Simulation summary

RPBE//r²SCAN+rVV10 predicts that the reaction O-Si(nPr)(OMe)2* + H → O-Si(OMe)2* + C3H8 (ligand's removal by a hydrogen atom; following O-H* + Si(nPr)(OMe)3 → O-Si(nPr)(OMe)2* + MeOH; the grafted Si is bonded to one O of the surface) on α-cristobalite SiO2(101) with 4.9 single Si-OH groups per nm² (lateral cell area of 1.63 nm²) (remark: not checked against measurements) has a precursor-state adsorption energy before reaction (negative = bound) of 0.04 eV, a reaction energy after desorption of the gaseous product, relative to the separated reactants of -1.14 eV, a reaction energy from separated reactants to adsorbed products, before desorption of -0.87 eV and a product desorption energy of -0.28 eV.
RPBE//r²SCAN+rVV10 predicts that the etch step H(g) → H (on the site's own Si), with the surface's Si-Si (the named bond) parted, which frees SiH2(OH)2 (the first reaction of H• near the Si-Si back bond of (*Si)SiH(OH)2) on Si(111), with one H on each top Si atom (1.15 nm² cell) (remark: not checked against measurements) has an adsorption energy of the unreacted molecule (negative = exothermic) of 0.09 eV.